[DFT (r2SCAN)] TiS2 (P21/c): lattice constant a = 5.905 Å, b = 6.007 Å, c lattice constant = 6.149 Å, calculated density = 3.457 g/cm3, average distance from each atom to its closest neighbor = 2.383 Å, lattice angle β of the conventional cell = 99.46 degrees; vs expt.: TiS2 (C6, P-3m1): density 3.27 g/cm³
[PET-MAD-S 1.6 (machine-learned potential)] AlB₂Sb₃ (P3m1): V/N = 21.6 Å³ per atom
[evGW0@r2SCAN] Sn₃SeS₅ (P3m1): theoretical E_g (direct) = 2.392 eV
[DFT (LDA)] CaYSeS (R3m), +1.2% shear strain between [0001] and [1-100]: density of states within about 0.2 eV of the Fermi energy = 0.334 states/eV per atom, Fermi-surface average of v_F = 6.510 10⁵ m/s, ΔE vs. the undeformed cell = 0.690 meV atom⁻¹, stress in shear = 0.845 GPa
[PET-OMAD-S (machine-learned potential)] CdCu (P4/mmm) (remark: without LO-TO splitting): highest Γ-point phonon frequency = 168 1/cm
[DFT-PBEsol] Pb₃MgSe₂Te₂ (R3m), -1% (101̄0) biaxial strain: lowest zone-center optical phonon frequency (negative if imaginary) = 40.00 1/cm
[PET-MAD-S 1.6 (machine-learned potential)] ordered In₀.₄Ga₀.₆As₀.₈Sb₀.₂ (R3m): G_Hill = 30.74 GPa, Young's modulus (Voigt–Reuss–Hill average) = 78.07 GPa, C11 = 100.8 GPa, C12 = 36.01 GPa, C13 = 30.11 GPa, C33 = 114.8 GPa
[rev-vdW-DF2] LiIn₂SbTe₂ (I4̄m2): lowest zone-center optical phonon frequency (negative if imaginary) = 42.36 1/cm